Calculated properties

AuPdAgIn in Pmmm by rMS-RPBEl => density of states within about 0.2 eV of the Fermi energy 0.412 states/eV per atom, average Fermi velocity 7.388 10⁵ m/s
FrNiH in Cmcm, no. 63, on the lattice of FrPdH by BEEF-vdW => density of states within about 0.2 eV of the Fermi energy 0.877 states/eV per atom
TaAu in Pmmn, no. 59 by rSCAN => density of states within about 0.2 eV of the Fermi energy 0.460 states/eV per atom, average Fermi velocity 4.457 10⁵ m/s
Cu7Si in Fm-3m, no. 225, +0.5% uniaxial strain along [110] by hybrid DFT (HSE06) => density of states within about 0.2 eV of the Fermi energy 0.224 states/eV per atom, total energy per atom referenced to zero strain 0.149 meV atom⁻¹, stress along the uniaxial loading direction (positive for tension) 0.781 GPa
Gd3AlC in Pm-3m, -2.4% biaxial strain in the (001) plane by DFT (r2SCAN) => density of states within about 0.2 eV of the Fermi energy 0.450 states/eV per atom, spin polarization near the Fermi level -21.30 %, largest on-site spin moment 7.029 Bohr magnetons, total energy per atom referenced to zero strain 15.76 meV atom⁻¹, half-trace of the in-plane stress tensor (compression negative) -4.596 GPa
4H-Ag in P63/mmc by MN12-SX => density of states within about 0.2 eV of the Fermi energy 0.244 states/eV per atom, average Fermi velocity 15.47 10⁵ m/s
ScZrMn4 in F-43m, no. 216 by AM05 => density of states within about 0.2 eV of the Fermi energy 1.263 states/eV per atom, spin polarization near the Fermi level 40.37 %, largest on-site spin moment 0.513 Bohr magnetons
hafnium monosilicide in Cmcm, no. 63 by rSCAN => density of states within about 0.2 eV of the Fermi energy 0.244 states/eV per atom, average Fermi velocity 5.516 10⁵ m/s